Within DFT (PBEsol), rock-salt ZrN [Fm-3m] (-3% (001) biaxial strain) (remark: without LO-TO splitting) is found to have a top optical phonon of 588 cm-1.